[HSE06 + SOC] MgPtB2O6 [No. 148], electron transport: thermopower at 600 K for a doping level of 1e+18 cm⁻³ = -835 μV K⁻¹, thermopower at 600 K for a doping level of 1e+19 cm⁻³ = -636 μV K⁻¹, thermopower at 600 K for a doping level of 1e+20 cm⁻³ = -438 μV K⁻¹, thermopower at 600 K for a doping level of 1e+21 cm⁻³ = -239 μV K⁻¹
[r²SCAN + SOC] RbSrCO3F [No. 187], holes: thermopower at 600 K for a doping level of 1e+18 cm⁻³ = 723 μV K⁻¹, thermopower at 600 K for a doping level of 1e+19 cm⁻³ = 524 μV K⁻¹, thermopower at 600 K for a doping level of 1e+20 cm⁻³ = 326 μV K⁻¹, thermopower at 600 K for a doping level of 1e+21 cm⁻³ = 131 μV K⁻¹
[HSE06 + SOC] LaBa2SbO6 [No. 148], electron transport: thermopower at 600 K for a doping level of 1e+18 cm⁻³ = -596 μV K⁻¹, thermopower at 600 K for a doping level of 1e+19 cm⁻³ = -400 μV K⁻¹, thermopower at 600 K for a doping level of 1e+20 cm⁻³ = -220 μV K⁻¹, thermopower at 600 K for a doping level of 1e+21 cm⁻³ = -84 μV K⁻¹
[HSE06 + SOC] Hg4TeSe2S [No. 121], electron transport: thermopower at 600 K for a doping level of 1e+18 cm⁻³ = -73 μV K⁻¹, thermopower at 600 K for a doping level of 1e+19 cm⁻³ = -80 μV K⁻¹